First-principles data

ordered PtSi0.25Ge0.75 (Pm)
functional: PBEsol
energy of formation: -0.56 eV per atom

Sr-Pt-Cd compound Sr2Pt5Cd5 (P-6m2)
functional: PBE
energy of formation: -0.47 eV per atom

ordered AlP0.5As0.5 (R3m)
functional: revPBE+D3(BJ)
energy of formation: -0.45 eV per atom

Ti2CdSi (Pmmm)
functional: r2SCAN
energy of formation: -0.26 eV per atom

yttrium scandium aluminum nitride (YScAlN3) (Amm2)
functional: PBE
remark: doubtful: it includes the strain energy of another functional's geometry
energy of formation: -1.36 eV per atom

Pd-Ni compound PdNi3 (Cmmm)
functional: r2SCAN
remark: doubtful: it includes the strain energy of another functional's geometry
energy of formation: 0.05 eV per atom

HfSnS4 (Cmmm)
functional: PBEsol
remark: doubtful: it includes the strain energy of another functional's geometry
energy of formation: -0.88 eV per atom

W-Ti compound W3Ti2 (I4/mmm)
functional: PET-OMAD-S (machine-learned potential)
energy of formation: 0.01 eV per atom

pyrochlore Ta2Sn2O7
functional: RPBE
remark: doubtful: it includes the strain energy of another functional's geometry
energy of formation: -2.11 eV per atom

NbTaSrLi2S7 (Cmmm)
functional: PBE
energy of formation: -1.22 eV per atom

Ga2InPAs2 (P3m1)
functional: PET-OMAD-S (machine-learned potential)
energy of formation: -0.25 eV per atom

PbSi3Ge4 (P3m1)
functional: PBE
energy of formation: 0.16 eV per atom

W3VS7Se (P3m1)
functional: revTPSS
remark: doubtful: it includes the strain energy of another functional's geometry
energy of formation: -0.81 eV per atom

Cd2AsI (R3m)
functional: PBE+D3(BJ)
energy of formation: -0.28 eV per atom

W3ZrSe8 (Pmm2)
functional: r2SCAN
remark: doubtful: it includes the strain energy of another functional's geometry
energy of formation: -0.71 eV per atom

Cu-Ru-Co-Ni compound CuRuCoNi (F-43m)
functional: vdW-DF-cx
remark: doubtful: it includes the strain energy of another functional's geometry
energy of formation: 0.30 eV per atom